La2NiGa10 in I4/mmm, no. 139 (+3% biaxial strain in the (100) plane) was studied in DFT-r2SCAN, where its density of states within about 0.4 eV of the Fermi level equals 0.255 states/eV per atom and its mean in-plane stress, positive in tension equals 3.606 GPa. Within DFT-r2SCAN, SrLa3Mg4 in Cmmm, no. 65 is found to have a density of states within about 0.4 eV of the Fermi level of 0.997 states/eV per atom and an energy relative to the P4/mmm order of -5.248 meV/atom.